Simulation summary

HSE06 (VASP) predicts that oxygen on Zn_ML/Re(0001) has a O adsorption energy at 1/4 ML of -1.89 eV and a change in work function at 1/4 ML of 0.33 eV. the mean of r2SCAN and BEEF-vdW predicts that O* on +1%-strained Co_ML/Ni/Co(0001) has a O adsorption energy at 1/4 ML of -2.77 eV, a O adsorption energy from 1/4 to 1/2 ML of -1.75 eV, a O adsorption energy from 1/2 to 1 ML of -1.17 eV, a change in work function at 1/4 ML of 0.49 eV, a upright O vibration at 1/4 ML of 477 cm⁻¹ and an energy of swapping the top two layers under oxygen of 0.11 eV/atom. HSE06 (VASP, free layers: 2, k points: 12, layers: 4) gives O on Pt(111) under +1% strain a O adsorption energy at 1/4 ML of -1.31 eV and a change in work function at 1/4 ML of 0.27 eV. the mean of r2SCAN and BEEF-vdW predicts that the O-covered Fe–V–Fe(110) surface under a strain of -1.3% (remark: a layer is far from its own lattice) has a O adsorption energy at 1/4 ML of -3.34 eV and an energy of swapping the top two layers under oxygen of -0.59 eV/atom.